DFT results

polar orthorhombic hafnium oxide (space group Pca2_1, orthorhombic), Sr-for-Hf substitution, total spin moment of 1 μB in the +1 charge state and 0 μB in the 0 charge state by r2SCAN (remark: the same atoms are lower as another defect; from an extrapolated curve; such barriers missed their lab check, and real ones can be far lower) -> height of the crossing point above the initial-state minimum in the configuration coordinate diagram, electron capture at q = +1 2.04 eV, height of the crossing point above the initial-state minimum in the configuration coordinate diagram, hole capture at q = 0 0.18 eV, activation barrier for capture of a hole at charge 0, Marcus model 0.21 eV
alpha-Al2O3 (space group R-3c), Zn on Al's site next to interstitial H, charge -1, spin 1/2, about C3 symmetry, nucleus: Al with 6 O at 1.85 to 1.98 Å, 3.68 Å from the atom with the most spin, mean of 3 alike by HSE06 (remark: this charge is never the stable one; the isotropic part lacks core polarization) -> aluminum-27 A-tensor principal value closest to zero 4.65 MHz, principal ²⁷Al hyperfine coupling of second-largest magnitude 4.84 MHz, ²⁷Al principal hyperfine constant Aii (largest in magnitude) 6.73 MHz
NiSi2 (nickel disilicide) (space group Fm-3m, cubic), CaF2-type, under pure shear stress on (111) along [11-2] by r2SCAN -> length of the most stretched Si–Si bond at 17.5% shear strain 2.860 Å, length of the most stretched Si–Si bond at 21% shear strain 2.909 Å, length of the most stretched Si–Si bond at 23.8% shear strain 2.993 Å, length of the most stretched Si–Si bond at 24.5% shear strain 3.035 Å, length of the most stretched Si–Si bond at 25.4% shear strain 3.092 Å, length of the most stretched Si–Si bond at 26.2% shear strain 3.149 Å
the reaction Rh(acac)(cod)* → Rh(cyclo[CH2CH2CHCHCH2CHCHCH])(acac)* + H* on Rh(211) precovered with 5.6 Al per nm², 1.78 nm² cell, acac: acetylacetonate, cod: 1,5-cyclooctadiene by harmonic transition-state theory on optB88-vdW//rev-vdW-DF2 (remark: the same calculation in rev-vdW-DF2 missed its lab check on clean surfaces' barriers; may be too fast, as any rise to the separated fragments isn't counted) -> log10 of the probability of reaction per surface impingement from the gas at 300 °C 0.0